Computed values

AlH3(N(CH3)3) adsorbed on Ir(111) precovered with 11.6 Al per nm², A = 1.03 nm²
functional: optB88-vdW//rev-vdW-DF2
remark: the same calculation in rev-vdW-DF2 missed its lab check on clean surfaces; the surface itself rearranges; an adsorbed state may be short-lived; the search may have missed a lower arrangement of the layer
adsorption energy ΔE_ads (exothermic negative): -1.41 eV

gas-phase reaction e + CH3CCl3 → CH3⁺ + CCl3 + 2e, parent molecule: 1,1,1-trichloroethane
functional: r2SCAN-D4//ωB97X-D3(BJ)
Eth (thermochemical, 0 K): 13.40 eV

wurtzite aluminum nitride, Be atom occupying an Al lattice site adjacent to a C atom occupying a N lattice site, charge 0, C3v symmetry, atom: the defect's C, with 3 Al as neighbours
functional: HSE06 at r2SCAN's lattice
ωE (stiffest axis, all other atoms clamped): 713 cm⁻¹

a-InZnO (In:Zn = 1:5), O atom (bonded to 4 Zn; 2.83 Å from the defect) at an O vacancy holding one H (charge +1; as H on metal; the missing O was bonded to 1 In and 3 Zn; nearest metals Zn at 1.9 Å, Zn at 2.0 Å, In at 2.4 Å, Zn at 2.8 Å and Zn at 3.1 Å)
functional: DFT-r2SCAN
remark: such values missed their lab check; a learned potential made the glass
oxygen-17 quadrupolar coupling C_Q: 2.12 MHz
electric-field-gradient (EFG) asymmetry η: 0.66

gaseous WHCl, name: chlorohydridotungsten
functional: ωB97X-D3(BJ)
ZPVE: 0.173 eV

atomic O adsorbed on Ru(0001), with a quarter layer of O in hcp hollows (2×2), surface coverage 0.99 /nm²
functional: rev-vdW-DF2
remark: not checked against measurements; a bond of the surface opens
adsorbate binding energy Eb (more negative = stronger binding): -5.61 eV
E_ads (vs. ½ O2): -2.52 eV

free-standing (101) slab of polar orthorhombic (Pca21) Hf0.5Zr0.5O2 with 7 cation layers, polarization along the c axis, alternating Hf/Zr layers, bare surfaces
functional: one-shot HSE06 on r2SCAN+rVV10 orbitals and geometries
remark: not checked against measurements; the k-mesh can miss a band edge
bulk-referenced electron affinity (positive polarization face): 0.69 eV
electron affinity E_vac − EC (bulk EC, surface with negative bound polarization charge): 2.61 eV

gas-phase ion-pair formation e⁻ + HF → F⁻ + H⁺ + e⁻
functional: r2SCAN-D4//ωB97X-D3(BJ)
remark: not checked against measurements
Eth (thermochemical, 0 K): 16.00 eV

amorphous SiO2 with 4.1 OH/nm², reaction O-H* + (O)2SiH(NMe2)* → (O)3SiH* + HNMe2 (later ligand exchange; following O-H* + SiH(NMe2)3 → O-SiH(NMe2)2* + HNMe2 and then O-H* + O-SiH(NMe2)2* → (O)2SiH(NMe2)* + HNMe2; the grafted Si is bonded to two O of the surface), surface supercell of 1.45 nm²
functional: HSE06-D3(BJ)//r2SCAN+rVV10
remark: not checked against measurements; one patch of a glass that a learned potential made
ΔE_rxn (separated products, best site found): 1.09 eV

InGaZnO4 (P2/m), vacancy of Ga next to interstitial H, with its cations ordered, net spin 1 μB at charge -1 and 0 μB at charge -2
functional: DD-r2SCAN
remark: one charge is never the lowest (negative U); such values missed their lab check
emission FWHM at 0 K for electron capture in charge state -1: 0.50 eV
emission FWHM at 0 K for hole capture in charge state -2: 0.38 eV

the aqueous cleavage of the Si-O bond of SiF3-OSi(OH)F2 (a cluster model of SiO2) by F⁻, 3 further explicit waters, etchant at 1 mol/L, associative path
functional: B3LYP-D4/C-PCM
remark: this method missed its lab check
G(top) − G(bottom) at 25 °C for the two points that set the ωB97M-V barrier: 44.7 kJ/mol

germanium (Fd-3m), F on an interstitial site at the Shockley partial with a 30° angle between Burgers vector and dislocation line, Burgers vector 1/6⟨112⟩, line along ⟨110⟩, glide plane (111), core structure: glide set, with its core atoms paired along the line, one defect per 16.1 Å of line
functional: HSE06 on r2SCAN geometries
remark: not checked against measurements; an electronic state is unsure
thermodynamically stable defect charge state at the core, midgap Fermi level: -1 e
ground-state charge of the defect in bulk material away from the dislocation, EF at the middle of the band gap: -1 e
core-site defect level (+1/-1) above bulk Ev: 0.15 eV
charge transition level ε(+1/-1) in the bulk, relative to the VBM: 0.14 eV

TaN/o-Hf0.5Zr0.5O2/TaN stack in short circuit ((001)-oriented Pca2_1 film, Ta-terminated (111) electrodes), 8 cation planes thick, ordered alloy, rock-salt TaN strained to fit the film, abrupt single-domain model, polarization counted from cubic fluorite, at the interface that the polarization points away from
functional: r2SCAN+rVV10
remark: not checked against measurements; an electrode reconstructed
N_contacts/A for Zr(film)–Ta(electrode): 13.9 per nm²
closest Zr(film)···Ta(electrode) contact: 2.99 angstrom
mean interfacial bond length between film Zr and electrode Ta: 3.49 angstrom

non-crystalline In–Ga–Zn oxide with [In]:[Ga]:[Zn] = 5:1:6, In atom (bonded to 6 O at 2.17 to 2.38 Å), no defects, quench #1
functional: LAK on r2SCAN geometries
remark: such values missed their lab check, which had only other elements; a learned potential made the glass
nuclear quadrupole interaction constant C_Q(¹¹⁵In): -162 MHz

oxygen vacancy near the interface of silicon (001) with HfSiO4, interface 2 (bottom Si(001) face against a-HfSiO4), d = 5.7 Å into the HfSiO4, site bonded to 2 Si atoms
functional: DFT-HSE06
remark: one site in one model; not converged with the cell's size; a lower structure may be missing; this method missed its lab check
effective correlation energy U for defect charge q = +1: -1.46 eV

isolated system of one neutral rhodium atom and one neutral tantalum atom, collision: head-on, energy: CM frame, electronic state: lowest found
functional: scalar-relativistic MP2
remark: not checked against measurements; lacks spin-orbit coupling, which matters here; less sure, as one determinant describes the pair poorly
turning-point distance for a collision energy of 100 eV: 1.146 angstrom

Zr(NMe2)4 adsorbed on Si(111), with one H on each top Si atom, molecular adsorbate, areal density 0.87 nm⁻²
functional: RPBE-D3//r2SCAN+rVV10
remark: not checked against measurements
adsorbate binding energy Eb (more negative = stronger binding): -0.62 eV

Ge dangling bond back-bonded to three Si atoms near the SiO2/relaxed Si0.75Ge0.25(001) interface, 0.5 Å into the Si0.75Ge0.25 from interface 2, total charge 0, reaction: Ge• + H2 → Ge-H + H
functional: RPBE
remark: one path at one site in one model; the same calculation in HSE06 missed its lab check
ΔEIS vs. DB⁰ + H2(g): 0.11 eV
reaction energy from isolated reactants to isolated products: 1.63 eV

gas-phase reaction ReF5 → ReF4 + F
functional: r2SCAN-D4//PBE0-D3(BJ)
reaction enthalpy for bond cleavage at 298 K: 402.3 kJ/mol

bare (0001)-oriented α-Al2O3 substrate, ordered monolayer of the carboxylic acid C13H26O2 (R-COOH → RCOO* + H*, R = dodecyl, H* on a surface anion), areal density 5.11 nm⁻², 1-molecule supercell
functional: rev-vdW-DF2
remark: this kind of calculation missed its lab check
height of the monolayer's topmost atom above that of the uncoated surface, excluding hydrogen atoms: 16.0 angstrom

antipolar Pbca ZrO2 (100) slab in vacuum (6 cation layers), hkl in the 10.1 × 5.3 × 5.1 Å cell setting, 2 HCl/27 Å² adsorbed on each face
functional: one-shot HSE06 on r2SCAN+rVV10 orbitals and geometries
remark: not checked against measurements; sensitive to the arrangement of H; the k-mesh can miss a band edge
EA (bulk band edge, mean of both faces): 4.04 eV

monoclinic hafnium oxide (P2_1/c), C in an interstitial position, charge +1, spin 1/2, about C1 symmetry, nucleus: Hf with 7 O at 2.05 to 2.34 Å and 1 C at 2.32 Å, 2.32 Å from the atom with the most spin
functional: r2SCAN on HSE06 geometries
remark: the isotropic part lacks core polarization
A_iso(¹⁷⁷Hf): -22.9 MHz
axial part (A∥ − A_iso)/2 of the ¹⁷⁷Hf hyperfine tensor: -0.88 MHz

gas-phase reaction e + AsH2(SiH3) → SiH3⁺ + AsH2 + 2e
functional: CCSD(T)//ωB97X-D3(BJ)
remark: not checked against measurements
Eth (thermochemical, 0 K): 10.80 eV

H_i in a-In-Ga-Zn-O (In:Ga:Zn = 3:1:2), q = +1, H attached to an O that binds Zn at 2.01 Å, 2.04 Å and 2.08 Å, with the second-nearest O 1.53 Å from H
functional: DFT-r2SCAN
remark: a learned potential made the glass; this method's wavenumbers just missed their lab check
harmonic O-H stretching frequency: 2831 cm⁻¹
bond length d(O-H): 1.007 angstrom
q_Bader(H): 0.61 e

carbon (Fd-3m), (111) extrinsic stacking fault
functional: DFT-r2SCAN
normal displacement across the fault (positive for expansion): 0.056 angstrom

beta-silicon carbide, Ca diffusing interstitially, path: the lowest for long-range travel, charge +2
functional: DFT-PBEsol
remark: a rival form or path lies close; not checked against measurements
lowest principal component of the activation elastic dipole tensor, transition state minus the orientation average of the ground state (positive if the crystal expands): -10.3 eV
ΔP2 (ΔP1 ≤ ΔP2 ≤ ΔP3), principal values of the saddle-point elastic dipole minus the orientation-averaged ground-state dipole, positive = expansive: -3.7 eV
maximum eigenvalue of the elastic dipole difference P_saddle − ⟨Pgs⟩, with ⟨ ⟩ the average over orientations (positive = expansive): 17.2 eV

free-standing rock-salt (Fm-3m) MgO(110) slab with 10 cation layers, ε∥ = +2% (biaxial), no surface passivation
functional: r2SCAN+rVV10
remark: not checked against measurements; the k-mesh can miss a band edge
ionization energy averaged over both surfaces: 4.97 eV
electron affinity referenced to the mean vacuum level of the two surfaces: 2.28 eV
calculated energy band gap (counting any surface states): 2.69 eV

clean NiSi(010) (Pnma setting, b the shortest axis), surface Ni atom (bonded to 4 Si, and to C of the adsorbate; 0.3 Å above the adsorbate-free surface's top heavy atom) beside intact adsorbed CO, at a coverage of 0.89/nm²
functional: PBEsol ΔSCF on r2SCAN+rVV10 geometries
remark: its lab check passed, but had no case like this; the thin slab distorts; the surface is metastable, as it has a lower form
XPS chemical shift of Ni 2p3/2 from the substrate component: -0.03 eV

the reaction cyclo[CCHCHCHCH]* → cyclo[CCCHCHCH]* + H* on Rh(211)
functional: RPBE//rev-vdW-DF2
ETS − EIS, with the adsorbed reactant as initial state: 0.83 eV

the gas-phase reaction B(vinyl)Cl2 → BCl2 + vinyl
functional: a collision-limit estimate on ωB97M-V//PBE0-D3(BJ)
remark: not checked against measurements
log10 k∞ (s⁻¹), upper bound, 200 °C: -35.2
log10 k∞ (s⁻¹), upper bound, 300 °C: -25.7
log10 k∞ (s⁻¹), upper bound, 400 °C: -19.1

reactant complex (RC) of the protolysis MoO2Br2(g) + H2O2(g) → MoO2(OOH)Br(g) + HBr(g), singlet spin state
functional: ωB97X-D3(BJ)
ΔS(298 K, 1 bar) relative to separated reactants: -153.8 J/(mol K)
sum of Hirshfeld charges on the atoms of the first reactant: -0.07 e

wurtzite GaN (P63mc), vacancy of Ga next to interstitial F, charge +1, spin 3/2, about C3v symmetry, nucleus: Ga with 4 N at 1.94 to 1.95 Å, 3.46 Å from the atom with the most spin, mean of 3 alike
functional: DD-PBE0 on HSE06 geometries
remark: a state with opposed spins is lower; the ground state is unsure
CQ(⁶⁹Ga): 2.60 MHz
net unpaired spin inside the atomic Voronoi polyhedron: -0.001 electrons